Calculated properties

S in Pbam, at 4.5 GPa; LAK; density of states within about 0.2 eV of the Fermi energy: 0.377 states/eV per atom; mean carrier speed at the Fermi energy: 9.776 10⁵ m/s
Pb3HgTaP4 in P-43m, at 8 GPa; r2SCAN meta-GGA; density of states within about 0.2 eV of the Fermi energy: 0.388 states/eV per atom
CoBC in P6̄m2; DFT (PBE); density of states within about 0.2 eV of the Fermi energy: 1.016 states/eV per atom; mean carrier speed at the Fermi energy: 1.921 10⁵ m/s; spin polarization near EF: -87.20 %; highest spin magnetic moment among all atomic sites: 1.581 μB
Li₃Hg in Fm3̄m, +0.8% biaxial strain in the (110) plane; DFT (PBEsol); density of states within about 0.2 eV of the Fermi energy: 0.415 states/eV per atom; mean carrier speed at the Fermi energy: 7.952 10⁵ m/s; energy difference ΔE with respect to the unstrained lattice: 0.256 meV/atom; mean in-plane normal stress in the tension-positive convention: 0.385 GPa
TiMo in R3̄m; LAK; density of states within about 0.2 eV of the Fermi energy: 1.130 states/eV per atom; mean carrier speed at the Fermi energy: 4.053 10⁵ m/s; relative energy E_rel (reference: Cmmm structure): 271.3 meV/atom
Rb₂NbCl₆ in Fm3̄m; DFT (PBEsol); density of states within about 0.2 eV of the Fermi energy: 0.872 states/eV per atom
Sc₂Nb₂Al₃ in P6/mmm; DFT (PBEsol); density of states within about 0.2 eV of the Fermi energy: 0.641 states/eV per atom
AgLu₂Ge₂ in P4/mbm; r2SCAN meta-GGA; density of states within about 0.2 eV of the Fermi energy: 0.412 states/eV per atom
Fe3Ag2Co3Ga2 in P4mm, on the lattice of Fe3Rh2Co3Ga2; DFT (PBE); density of states within about 0.2 eV of the Fermi energy: 0.680 states/eV per atom; spin polarization near EF: -49.34 %; highest spin magnetic moment among all atomic sites: 2.710 μB
CoB in Cmcm; DFT (PBEsol); density of states within about 0.2 eV of the Fermi energy: 0.349 states/eV per atom; mean carrier speed at the Fermi energy: 3.239 10⁵ m/s
Ni in Fm3̄m; r2SCAN meta-GGA; density of states within about 0.2 eV of the Fermi energy: 1.272 states/eV per atom; mean carrier speed at the Fermi energy: 3.438 10⁵ m/s; spin polarization near EF: -77.52 %; GH: 105.6 GPa; aggregate Young's modulus Y (VRH): 273.1 GPa; elastic stiffness coefficient c11: 309.2 GPa; vs measured: shear modulus = 76 GPa (fcc), Young's modulus = 207 GPa, C11 = 246.5 GPa (single crystal, 293 K, adiabatic)
Ru4SbP in P4mm, on the lattice of Ru4AsP; DFT (PBEsol); density of states within about 0.2 eV of the Fermi energy: 0.850 states/eV per atom
IrMoNi2Si4 in Pm, on the lattice of IrCoNi2Si4; r2SCAN meta-GGA; density of states within about 0.2 eV of the Fermi energy: 0.434 states/eV per atom
CoPt₂Si₆ in P3̄m1; DFT (PBE); density of states within about 0.2 eV of the Fermi energy: 0.185 states/eV per atom
NbMoS₄ in R3m; GFN1-xTB (tight binding); density of states within about 0.2 eV of the Fermi energy: 0.747 states/eV per atom; GH: 19.64 GPa; aggregate Young's modulus Y (VRH): 52.43 GPa; elastic stiffness coefficient c11: 132.2 GPa; elastic stiffness coefficient c12: 41.28 GPa; elastic stiffness coefficient c13: 12.92 GPa
NiAs-type MnTe, -0.5% uniaxial strain along [1-100]; DFT (PBEsol) (remark: doubtful); density of states within about 0.2 eV of the Fermi energy: 0.197 states/eV per atom
rock-salt SnAs in Fm-3m; r2SCAN meta-GGA; density of states within about 0.2 eV of the Fermi energy: 0.304 states/eV per atom; mean carrier speed at the Fermi energy: 15.26 10⁵ m/s
Zn₃P₂ in Pn3̄m; r2SCAN meta-GGA; density of states within about 0.2 eV of the Fermi energy: 0.084 states/eV per atom
WReSe₂Te₂ in P6̄m2; PBE+D3(BJ); density of states within about 0.2 eV of the Fermi energy: 0.454 states/eV per atom
Cr₃RuAs₄ in P2/m; DFT (PBEsol); density of states within about 0.2 eV of the Fermi energy: 0.623 states/eV per atom; spin polarization near EF: 10.77 %; highest spin magnetic moment among all atomic sites: 2.602 μB
ordered W₀.₈₇₅Mo₀.₁₂₅ in C2/m, +0.8% uniaxial strain along [010]; DFT (PBE); density of states within about 0.2 eV of the Fermi energy: 0.481 states/eV per atom; energy difference ΔE with respect to the unstrained lattice: 1.091 meV/atom; σ_uniaxial (tensile > 0): 2.821 GPa
V₃S₂Se₄, sheet, on the lattice of Sn3S2Se4; DFT (PBEsol); density of states within about 0.2 eV of the Fermi energy: 0.827 states/eV per atom; spin polarization near EF: 61.97 %; highest spin magnetic moment among all atomic sites: 1.493 μB
RuMoN₂ in P6̄m2; TPSS; density of states within about 0.2 eV of the Fermi energy: 0.835 states/eV per atom; mean carrier speed at the Fermi energy: 3.201 10⁵ m/s
VRuSi in P31m; DFT-LDA (remark: doubtful: the average over energy may be far from the value at the Fermi level itself, and can even change the other way); density of states within about 0.2 eV of the Fermi energy: 1.099 states/eV per atom
AgCu2Ga in F-43m, on the lattice of AgCu2Al; r2SCAN meta-GGA; density of states within about 0.2 eV of the Fermi energy: 0.253 states/eV per atom; mean carrier speed at the Fermi energy: 12.82 10⁵ m/s
B1 TiC; DFT (PBEsol); density of states within about 0.2 eV of the Fermi energy: 0.150 states/eV per atom; mean carrier speed at the Fermi energy: 5.640 10⁵ m/s; GH: 191.0 GPa; aggregate Young's modulus Y (VRH): 463.9 GPa; elastic stiffness coefficient c11: 564.7 GPa; elastic stiffness coefficient c12: 123.7 GPa; vs measured: shear modulus = 187 GPa (single-crystal shear modulus on the glide plane), Young's modulus = 460 GPa (cubic), C11 = 512 GPa (single crystal), C12 = 110 GPa (single crystal)
CrWCN in P3m1; r2SCAN meta-GGA; density of states within about 0.2 eV of the Fermi energy: 0.514 states/eV per atom; mean carrier speed at the Fermi energy: 3.531 10⁵ m/s
Ta₂CrN₃ in P6̄m2, at 4 GPa; WC; density of states within about 0.2 eV of the Fermi energy: 0.450 states/eV per atom
TaW₂N₃ in Cm, on the lattice of TaNb2N3; revTPSS; density of states within about 0.2 eV of the Fermi energy: 0.454 states/eV per atom
WSi₂ in P6/mmm; r2SCAN meta-GGA; density of states within about 0.2 eV of the Fermi energy: 0.397 states/eV per atom; relative energy E_rel (reference: P6222 structure): 667.5 meV/atom
IrAl in Pm3̄m, on the lattice of NiAl; r2SCAN meta-GGA; density of states within about 0.2 eV of the Fermi energy: 0.162 states/eV per atom; mean carrier speed at the Fermi energy: 5.885 10⁵ m/s
Fe₅Ni₃ in Cmmm, -2.4% biaxial strain in the (100) plane; DFT-LDA; density of states within about 0.2 eV of the Fermi energy: 1.455 states/eV per atom; spin polarization near EF: 10.64 %; highest spin magnetic moment among all atomic sites: 1.639 μB; energy difference ΔE with respect to the unstrained lattice: 20.83 meV/atom; mean in-plane normal stress in the tension-positive convention: -13.75 GPa